Simulation summary

Task: estimate the PBEsol result for tellurium grain-boundary diffusion along the CSL Σ5 (310)[001] symmetric tilt boundary in face-centred cubic rhodium (remark: the same calculation in r2SCAN missed its lab check).
Answer: segregation energy relative to the most stable site in bulk Rh (negative = favourable) -1.06 eV